Task: estimate the rev-vdW-DF2 result for the reaction MoO2Cl2* → MoO2Cl* + Cl* on Si-terminated hexagonal MoSi2(10-11) (remark: this method puts whole depositions too far uphill).
Answer: energy change of the surface reaction, each species adsorbed on its own -0.50 eV